Computed values

cubic diamond (carbon), point defect W$_\text{C}$, net spin 0 μB at charge +2 and 1 μB at charge +1 | HISS + one-dimensional multiphonon theory with HSE06 coupling (remark: such values missed their lab check badly, and real capture can be far faster) | direct multiphonon-emission cross section for valence-band hole capture at 300 K, q = +1: 4.9e-22 cm²
amorphous mixed oxide of indium, gallium and zinc in the atomic proportions 3:2:1, O atom (bonded to 2 In and 2 Zn; 3.10 Å from the defect) at interstitial H (charge -1; as H on metal; nearest metals In at 1.8 Å, In at 1.9 Å, In at 2.7 Å, In at 3.0 Å and Zn at 3.2 Å) | LAK on r2SCAN geometries (remark: such values missed their lab check; a learned potential made the glass; usually not the lowest form at this charge) | ¹⁷O QCC (C_Q): 2.71 MHz
adsorption system of C$_{2}$H$_{6}$ on hydroxylated In$_{2}$O$_{3}$(111) (bixbyite), 3.4 bridging OH nm^-2, coverage 0.56 per nm², intact | r2SCAN+rVV10 | adsorbate charge state from Bader charge analysis (net charge, electron gain negative): -0.01 e | ΔE$_{vac}$ on adsorption: -0.07 eV
amorphous Zn2SiO4, reaction Si-O + NH3 → Si-NH2 + H-O of one molecule with one Si-O bond, at one 1.63 Å bond picked for a low transition state, with the attacked Si bonded to 4 O, and the leaving O to 1 Si and 2 Zn at angles of 112° and 141° to the bond | r2SCAN on r2SCAN+rVV10 geometries (remark: the same calculation in r2SCAN+rVV10 missed its lab check on reaction energies; a learned potential made the glass; other bonds change too; the search is unsure in glasses with a metal; the attacked bond doesn't fully break; includes a lasting rearrangement of the glass) | Δ$_{r}$E relative to the infinitely separated molecule and glass, negative if exoergic: 0.54 eV
acetylacetone (enol) adsorbed on GaAs(100)-(2×2), ending in As-S pairs, coverage 0.78 per nm², intact | r2SCAN+rVV10 | adsorbate charge state from Bader charge analysis (net charge, electron gain negative): -0.03 e | ΔE$_{vac}$ on adsorption: -0.92 eV
initially clean Al(111) with 3.6 O atoms added per nm², recoil ejection of Al from the surface, kick along the outward normal to the Al atom, which has 6 Al-Al and 2 Al-O bonds to the surface and lies 0.61 Å below the highest atom, 0.83 nm² cell at 0 K | RPBE on r2SCAN geometries (remark: the same calculation in r2SCAN missed its lab check on differences between elements' cohesive energies) | unrelaxed removal energy of neutral Al (all atoms fixed): 5.20 eV
InF$_{3}$(01$\bar{1}$2), reaction In* + 3 F* + CF3COOH(g) → In vacancy + InF2(CF3COO)(g) + HF(g) at a top In atom (originally bonded to 6 F), 1.17 nm² cell | ωB97M-V//r2SCAN+rVV10 (remark: r2SCAN+rVV10 missed its lab check on which materials etch) | overall reaction energy, normalised to the number of atoms removed: 4.37 eV
Mg_Ga near the a-HfO$_{2}$/a-InGaZnO$_{4}$ interface, 3.1 Å into the amorphous InGaZnO4 from interface 1 | r2SCAN (remark: one site in one model; the glass itself may hold the carrier; includes a wider rearrangement of the stack; involves a charge at which the stack's own anions bond to each other; the same calculation in HSE06 missed its lab check) | (+1/-1) charge transition level above the a-InGaZnO$_{4}$ VBM: 0.64 eV
non-crystalline In-Ga oxide of metal composition In:Ga = 1:1, O atom (bonded to 3 In; 3.90 Å from the defect) at interstitial H (charge -1; as H on metal; nearest metals In at 1.8 Å, In at 2.1 Å, In at 3.1 Å, Ga at 3.3 Å and Ga at 3.3 Å) | r2SCAN (remark: such values missed their lab check; a learned potential made the glass; usually not the lowest form at this charge; includes a lasting rearrangement of the glass) | ¹⁷O QCC (C_Q): 4.12 MHz | electric field gradient asymmetry parameter: 0.27
H transport along the coincidence interface of Cu(111) with TaN(0001) of WC type, N-terminated, matched at 4:3 surface cells, rotated by 30°, TaN strained by -0.6% and -0.6% | RPBE (remark: the same calculation in r2SCAN missed its lab check; an idealized interface) | excess energy of H on a substitutional site over the most favorable H configuration there: 0.00 eV | relative energy of interstitial H, referenced to the most stable H state there: 0.55 eV
hafnon (hafnium(IV) silicate), Si$_\text{Hf}$–Al$_\text{Si}$, charge -2, spin 1/2, about C1 symmetry, nucleus: O with 1 Si at 1.60 Å and 1 Hf at 2.14 Å, 2.42 Å from the atom with the most spin | HSE06 | ¹⁷O Fermi contact term: -90.9 MHz | ¹⁷O dipolar hyperfine coupling T (A∥ = a$_{iso}$ + 2T): -7.42 MHz | eQV_zz/h at the ¹⁷O nucleus: 2.66 MHz | asymmetry parameter η: 0.82 | ∫(ρ↑ − ρ↓) dV over the atom's Voronoi cell: 0.063 electrons | PAW-sphere s spin population of the atom: 0.010 electrons
monoclinic hafnium(IV) oxide [P2$_{1}$/c, No. 14], Si$_\text{Hf}$–Sc$_\text{Hf}$, in its lowest form at each charge | HSE06 (remark: the supercell may bias an open shell's anisotropy; not checked against measurements) | min eig(P$_{ij}$), elastic dipole tensor, q = -2, E$_{F}$ − E$_{VBM}$ = 0 (positive for expansion): -0.8 eV | second-largest principal value of the elastic dipole tensor P$_{ij}$ at q = -2 with the Fermi level at the valence band edge (positive sign for expansion): 3.0 eV | most positive principal value of the elastic dipole tensor for charge state -2, Fermi level pinned at the VBM (positive for an expansive defect): 12.0 eV
α-quartz silicon(IV) oxide [P3$_{2}$21, No. 154], S$_\text{O}$–Hf$_\text{Si}$, charge -1, spin 1/2, about C1 symmetry, nucleus: O with 2 Si at 1.60 to 1.64 Å, 3.46 Å from the atom with the most spin | PBEsol on HSE06 geometries (remark: this charge is never the stable one) | ¹⁷O Fermi contact term: -100 MHz | ¹⁷O dipolar hyperfine coupling T (A∥ = a$_{iso}$ + 2T): -3.60 MHz | eQV_zz/h at the ¹⁷O nucleus: -4.96 MHz | ∫(ρ↑ − ρ↓) dV over the atom's Voronoi cell: 0.067 electrons
Ru(10$\bar{1}$1) slab with a single Zr-for-Ru substitution at 2.3 Å depth | rev-vdW-DF2 | Zr height above the topmost atoms of the clean surface: -2.21 Å | off-site displacement of Zr: 0.07 Å | closest zirconium–ruthenium contact distance: 2.61 Å | AIM atomic charge q_Zr: 1.44 e | maximum relaxation distance of any host atom: 0.14 Å
hydroxylated h-La$_{2}$O$_{3}$(0001) slab carrying 10.0 OH groups per nm², band of the O-H stretch of weakly hydrogen-bonded OH bonded to three La (the higher in wavenumber of 2 such; one mode per cell) at the reacting site before the step O-H* + O-HfCl3* → (O)2HfCl2* + HCl (earlier: HfCl4 binds at O-H and loses Cl as HCl), 1.2 nm² cell | r2SCAN+rVV10 (remark: such values missed their lab check in r2SCAN+rVV10; one of several forms of this termination) | vibrational frequency in the harmonic approximation: 3757 cm-1 | harmonic frequency with H replaced by D: 2734 cm-1
p(2×2)-O/Ir(111) (0.25 ML, fcc hollow), N atom (bonded to H and 2 C, and to Ir of the surface; donating an H bond to O) of intact adsorbed HNEt2, coverage 0.98 per nm² | PBEsol ΔSCF on r2SCAN+rVV10 geometries (remark: not checked against measurements) | core-level N 1s binding-energy shift (relative to N bonded to H and 2 C in gaseous HNEt2, after adding the adsorbate-free surface's work function): 0.62 eV
non-crystalline In-Ga oxide of metal composition In:Ga = 1:5, O atom (neighbours Ga at 1.85 Å (which has 4 O), Ga at 1.86 Å (4 O), In at 2.18 Å (6 O)), defect-free, quenched sample 6 | LAK ΔSCF on r2SCAN geometries (remark: not checked against measurements; a learned potential made the glass) | O 1s BE shift vs. mean O BE of the defect-free film: -0.35 eV
SiHMe3 adsorbed on bare GaN(10-10), coverage 1.01 per nm², reacted: split into SiC2H7 (on N) and CH3 (on Ga), 1 Si-C bond opened | RPBE-D3//r2SCAN+rVV10 (remark: not checked against measurements; other products may be lower) | reactive adsorption energy from the gas (negative if exothermic): -2.46 eV
reaction 3 Mo(C6H6)2(g) + SiHCl3(g) + H2(g) → Mo3Si(s) + 6 C6H6(g) + 3 HCl(g) | rev-vdW-DF2 (remark: this method missed its lab check, putting depositions too far uphill) | electronic energy change of the reaction, ΔE: -3.44 eV | ΔG at 200 °C with each gas at 1 bar: -6.39 eV | ΔG at 300 °C with each gas at 1 bar: -7.00 eV | ΔG at 400 °C with each gas at 1 bar: -7.61 eV
Mg-doped m-Hf$_{0.75}$Zr$_{0.25}$O$_{2}$ (P21/c), 3.12 cat% Mg, with 1.56% compensating O vacancies, stress-free, one quasi-random Hf23Zr8MgO63 cell | r2SCAN+rVV10 | mean strain-clamped static permittivity, electronic plus ionic: 17.5 | smallest principal component of the clamped static dielectric tensor: 14.7 | intermediate principal low-frequency dielectric constant at constant strain, ionic plus electronic: 18.2 | largest principal static dielectric constant at fixed strain: 19.5
fluorinated β-Ga$_{2}$O$_{3}$ (010) surface with an F coverage of 11.6 nm⁻², ligand transfer F* + GeCl4 → Cl* + GeFCl3, which hands Cl to a top Ga atom (originally bonded to 3 F and 2 O), 1.37 nm² cell | rev-vdW-DF2//r2SCAN+rVV10 (remark: not checked against measurements; the ligand ends on another atom; the surface is metastable, as it has a lower form) | reaction energy from the deepest bound state found to the separated products: 0.75 eV
Ta(CH$_{3}$OH)(CH$_{3}$O)$_{3}$N* → Ta(CH$_{3}$O)$_{3}$N* + CH$_{3}$OH* on the N-terminated ε-TaN(10$\bar{1}$1) surface | harmonic transition-state theory on optB88-vdW//rev-vdW-DF2 (remark: the same calculation in rev-vdW-DF2 missed its lab check on barriers) | base-10 logarithm of the forward reaction rate constant in s⁻¹ at 200 °C: 11.8 | base-10 logarithm of the forward reaction rate constant in s⁻¹ at 300 °C: 12.3 | base-10 logarithm of the forward reaction rate constant in s⁻¹ at 400 °C: 12.6 | log10 k$_{b}$ (s⁻¹ per site, unit coverages) at 300 °C: 4.0
HfZrO4 [Pc], Ta on Hf's site next to interstitial H, net spin 0 μB at charge 0 and 1 μB at charge -1, in a metastable form at charge -1 | DD-r2SCAN + one-dimensional multiphonon theory with HSE06 coupling (remark: from an extrapolated curve; such values missed their lab check badly, and real capture can be far faster) | direct MPE electron capture cross section at 300 K (initial charge 0): 2.2e-15 cm²
O transport along the coincidence interface of Mo(110) with TaN(0001) of WC type, N-terminated, matched at 15:14 surface cells, rotated by 0.4°, TaN strained by 1.4% and -0.7% | RPBE (remark: the same calculation in r2SCAN missed its lab check; an idealized interface; metastable, as the host can rebuild around the defect) | relative energy of interstitial O, referenced to the most stable O state there: 0.00 eV
hydroxylated wurtzite ZnO(0001), with 5.6 bridging OH per nm², ordered monolayer of the aminosilane C14H16F17NSi (O-H* + R-SiMe2(NMe2) → O-SiMe2R* + HNMe2, R = 1H,1H,2H,2H-perfluorodecyl) | optB88-vdW on rev-vdW-DF2 geometries (remark: not checked against measurements; the polar slab has an unscreened field; a small difference, which magnifies errors) | ΔE per added molecule (2.22 → 2.77 molecules/nm², ΔE < 0 favorable): -2.6 eV
MgO [Fm-3m], Au on Mg's site, net spin 2 μB at charge +1 and 1 μB at charge 0 | r2SCAN (remark: the spin is unsure; this method missed its lab check) | (0/+1) donor level above the valence band: 1.82 eV | (0/+1) donor level below the conduction band: 3.87 eV
zinc blende carborundum, point defect Sc$_\text{Si}$, 3C polytype, charge 0, spin 1/2, about C3v symmetry, nucleus: Si with 4 C at 1.88 to 1.89 Å, 3.57 Å from the atom with the most spin, mean of 3 alike | r2SCAN on HSE06 geometries | ∫(ρ↑ − ρ↓) dV over the atom's Voronoi cell: 0.000 electrons
atomic Al adsorbed on Al/Rh-terminated RhAl(110) precovered with 15.8 Al per nm², 1.01 nm² cell | optB88-vdW//rev-vdW-DF2 (remark: the same calculation in rev-vdW-DF2 missed its lab check on clean surfaces; the surface itself rearranges) | formation energy referenced to solid Al: 0.44 eV | ΔE$_{ads}$ relative to the clean surface (positive = weaker adsorption): 1.08 eV
Rh(CH$_{3}$)(CO)$_{2}$ on Rh(100) | rev-vdW-DF2 | sum of net atomic Bader charges over the adsorbate: -0.39 e | work function change upon adsorption at one adsorbate per 1.16 nm²: 0.12 eV | maximum harmonic vibrational wavenumber of the adsorbate: 2994 cm-1
β-Si$_{3}$N$_{4}$(0001) surface terminated with 6.0 OH and 6.0 NH per nm², band of the Si-O stretch of OH bonded to Si (mixed with the antisymmetric Si-N stretch of NH bonded to two Si; the lower in wavenumber of 2 such; 6 modes per cell), 1.5 nm² cell | r2SCAN+rVV10 | d$_{avg}$ of the bonds involved in the stretching mode: 1.632 Å | longitudinal interatomic force constant (Cartesian IFC) of the bond: 26.0 eV/Å² | weight of the assigned motion in the band: 52 %
reaction 2 Pt(s) + SiH(CH3)3(g) → Pt2Si(s) + 1/2 C(s) + 5/2 CH4(g) | optB88-vdW//rev-vdW-DF2 (remark: not checked against measurements) | electronic energy change of the reaction, ΔE: -2.30 eV | ΔG at 200 °C with each gas at 1 bar: -3.02 eV | ΔG at 300 °C with each gas at 1 bar: -3.17 eV | ΔG at 400 °C with each gas at 1 bar: -3.31 eV
clean Ge(100)-p(2×2) surface with asymmetric dimers, C atom (in CH3; bonded to 3 H, and to Ge of the surface; one of 2 alike) of the adsorbed product of the step InMe2* → InMe* + Me* (earlier: InMe3 dissociates at its bond to Me), coverage 0.78 per nm² | HSE06 ΔSCF on r2SCAN+rVV10 geometries (remark: its lab check passed, but had no case like this; the product may have lower forms) | E$_{B}$(C 1s) (adsorbate-free surface E$_{vac}$ = 0, calibrated to one experimental line): 288.62 eV